Calculated properties

orthorhombic InGaBSb₃ (No. 44)
functional: PET-MAD-S 1.6 (machine-learned potential)
average volume per atom: 27 Å³/atom

cubic BaPt₄In (No. 216), cesium incorporated on the barium sublattice, 1 in 4
functional: DFT-PBEsol
mean density of states in a window of roughly ±0.4 eV centred on E_F: 0.444 states/eV per atom

cubic Rh₃Sn (No. 221), (111)-oriented surface, 4.5 Å film
functional: WC
mean density of states in a window of roughly ±0.2 eV centred on E_F: 1.338 states/eV per atom

tetragonal Ti₄MoRu₃ (No. 123), neutral ruthenium-on-titanium antisite defect (next to 4 Mo and 4 Ru), 32-atom cell
functional: r²SCAN+rVV10
mean density of states in a window of roughly ±0.4 eV centred on E_F: 0.473 states/eV per atom

cubic SiC₂N₄ (No. 224), lithium incorporated on the carbon sublattice, 1 in 16
functional: DD-RSH-CAM
remark: doubtful
calculated maximum gap around the Fermi energy: 2.932 eV

Sr2Cu (I4/mmm)
functional: PET-OMAD-S (machine-learned potential)
remark: without LO-TO splitting
ω_max(Γ): 124 cm⁻¹

rhombohedral Sc₄RhZnGa₂ (No. 166), neutral zinc-site vacancy, 32-atom cell
functional: DFT-r2SCAN
mean density of states in a window of roughly ±0.4 eV centred on E_F: 0.544 states/eV per atom

hcp ruthenium metal, substitutional iridium impurity, 1 in 36
functional: DFT-r2SCAN
substitution energy: -0.2 eV

orthorhombic YSI (No. 59), freestanding sheet, 1 layer
functional: mTASK
EA: 2.9 eV

triclinic CoPt₄Cu₅ (No. 2), (100)-oriented surface, 8.5 Å film
functional: DFT-r2SCAN
average distance from each atom to its closest neighbor: 2.529 Å
slab thickness d between the centres of the outermost atoms: 7.495 Å
closest atom–atom distance: 2.490 Å

CdHg2ZnS4 (P3m1), (11-20) surface, 8.1 Å film
functional: r²SCAN+rVV10
remark: doubtful: it includes the strain energy of another functional's geometry
surface energy σ: 0.4 J m-2

monoclinic Ba₂GaSnAs (No. 11), (100)-oriented surface, 15.0 Å film
functional: DFT (LDA)
remark: doubtful: it includes the strain energy of another functional's geometry
surface energy σ: 0.4 J m-2

cubic Be₃HgS₄ (No. 215)
functional: DFT-PBEsol
electron effective mass m*: 0.21 m_e

monoclinic Sb₂Se₃S (No. 8)
functional: r²SCAN+D4
remark: doubtful: it includes the strain energy of another functional's geometry
mixing energy relative to SbSe₂ and SbS₂ in the C2/m structure: -2.366 meV/atom

Fe3Ge (Pm-3m), Be substituting for Fe, 1 in 24
functional: SOGGA
mean density of states in a window of roughly ±0.4 eV centred on E_F: 0.945 states/eV per atom
spin polarization near E_F: -42.65 %
largest local magnetic moment (spin contribution): 2.320 Bohr magnetons

tetragonal In₄Sn₅ (No. 139), neutral tin-site vacancy (next to 8 In and 4 Sn), 27-atom cell
functional: DFT-r2SCAN
mean density of states in a window of roughly ±0.4 eV centred on E_F: 0.464 states/eV per atom

2H delafossite YCuO₂, iridium incorporated on the copper sublattice, 12.5% Ir
functional: DFT-HSE06
remark: doubtful: differences from other cells or methods may come from unequal k-meshes, smearings or other settings
largest local magnetic moment (spin contribution): 1.173 Bohr magnetons

YPt4Ge (Pmma), (001) surface, 20.5 Å film
functional: DFT-PBEsol
mean density of states in a window of roughly ±0.2 eV centred on E_F: 0.356 states/eV per atom

Hf₄S₇Se, neutral hafnium-site vacancy (site 2 of 4) in a sheet, 36-atom cell, from the pure elements
functional: SCAN+rVV10
remark: doubtful: it includes the strain energy of another functional's geometry
energy of formation: 8.3 eV

orthorhombic CsYLuBr₇ (No. 38)
functional: AM05
ΔH_f: -1.9 eV atom⁻¹

hexagonal Hf₃Ti₃Ge₂Si (No. 189)
functional: DFT-r2SCAN
average volume per atom: 17 Å³/atom

tetragonal CaCu₂GeS₄ (No. 121), (100)-oriented surface, 8.7 Å film
functional: DFT-PBEsol
EA: 3.9 eV

tetragonal ZrCoGe (No. 129), (001)-oriented surface, 19.2 Å film
functional: TM
remark: doubtful: it includes the strain energy of another functional's geometry
surface energy σ: 1.7 J m-2

Ca4N2BrI (R-3m), (11-20) surface, 3.7 Å film
functional: DFT-r2SCAN
ionization potential (IP): 3.2 eV

Ti4Co4Cu4Ga2AlIn (I-42m)
functional: DFT (LDA)
mean density of states in a window of roughly ±0.4 eV centred on E_F: 0.793 states/eV per atom

MgNi2As (Cmcm), (010) surface, 9.6 Å film
functional: DFT-r2SCAN
average distance from each atom to its closest neighbor: 2.384 Å
slab thickness d between the centres of the outermost atoms: 8.513 Å
closest atom–atom distance: 2.247 Å

monoclinic Ag₅Al₆ (No. 12), (001)-oriented surface, 13.3 Å film
functional: MS0
electron work function: 4.4 eV

monoclinic HfNbNiSi₂ (No. 12)
functional: GAM
mean density of states in a window of roughly ±0.4 eV centred on E_F: 0.489 states/eV per atom

orthorhombic Sr₂Au₄Ga₃Ge (No. 21)
functional: DFT (LDA)
mean density of states in a window of roughly ±0.4 eV centred on E_F: 0.416 states/eV per atom

trigonal Sr₃Mn₂NiO₉ (No. 164)
functional: vdW-DF2
remark: doubtful: it includes the strain energy of another functional's geometry
mixing energy relative to SrNiO₃ and SrMnO₃ in the Pm3̄m structure: -3.525 meV/atom

Sr3GeO5 (P-43m), neutral Sr vacancy, 36-atom cell, from the pure elements
functional: DFT-HSE06
energy of formation: 7.3 eV

rhombohedral TiMo₄ (No. 166)
functional: DFT-r2SCAN
cell length a: 4.442 Å
c: 13.70 Å